{"formula": "orthorhombic WMoTe₄", "sg": "Pmn2₁, #31", "case": "atomically thin sheet, 2 layers", "xc": "DFT (LDA)", "near-Fermi-level density of states (DOS, window half-width ≈ 0.2 eV) [states/eV per atom]": 0.222}
{"formula": "monoclinic Cu₅Zn₂", "sg": "C2/m, #12", "case": "(001) slab, 5.8 Å film", "xc": "DFT (LDA)", "near-Fermi-level density of states (DOS, window half-width ≈ 0.2 eV) [states/eV per atom]": 0.279}
{"formula": "rhombohedral Pb₂TeS", "sg": "R3̄m, #166", "case": "(112̄0) slab, 8.7 Å film", "xc": "DFT-PBEsol", "ionization energy [eV]": 4.73}
{"formula": "monoclinic Mo₂S₃Se", "sg": "Pm, #6", "case": "atomically thin sheet, 2 layers", "xc": "HSE06@PBE", "remark": "doubtful", "electron affinity χ [eV]": 3.56}
{"formula": "c-silicon", "case": "(111) slab, 12.6 Å film, hydrogen-capped", "xc": "hybrid DFT (HSE06)", "ionization energy [eV]": 5.17}
{"formula": "monoclinic MgP₂TiS₆", "sg": "C2, #5", "case": "atomically thin sheet, 2 layers", "xc": "PBE+rVV10L", "remark": "not the ground state", "work function [eV]": 4.38}
{"formula": "cubic Mg₁₆ScAl₁₂", "sg": "I4̄3m, #217", "case": "Sn substitutional on Mg (Sn_Mg) (16-fold site), 1 in 16", "xc": "DFT (r2SCAN)", "a-axis length [angstrom]": 10.45, "average distance from the dopant site to its 16 nearest neighbors [angstrom]": 3.276, "volume change per atom [%]": 0.946}
{"formula": "rutile tin dioxide", "xc": "DFT-PBEsol", "a-axis length [angstrom]": 4.769, "unit-cell edge length c [angstrom]": 3.212, "measured": "a = 4.718, c = 3.161 Å (cassiterite)"}